DFT results

Within DFT (r2SCAN), PrPd₂Si₂ (I4/mmm, no. 139) is found to have a −ΔE for reaction with Mg(s) of 0.28 eV per Mg atom and a weight gain in the first step of magnesium uptake of 11.9 %.

Within r2SCAN+rVV10 with HSE06 band edges, the hexagonal BeO(11-20)/ε-GaSe(0001) heterointerface is found to have a valence-band offset (film minus the substrate) of -3.06 eV and a conduction-band offset (film minus the substrate) of 4.75 eV.

Pm-3m NdCd(110) on Pmmn Ag3Sn(100), fit 3 was studied in r2SCAN+rVV10, where its interface separation energy equals 1.92 J/m^2, its smallest cross-interface atomic separation equals 2.77 Å and its contact potential difference Φ(film) − Φ(substrate) equals -1.17 eV.

antifluorite Na₂Te(110) on top of tetragonal ZrO₂(100) was studied in r2SCAN+rVV10, where its interface separation energy equals 1.03 J/m^2, its smallest cross-interface atomic separation equals 2.39 Å and its potential step due to the interface dipole equals 0.609 eV.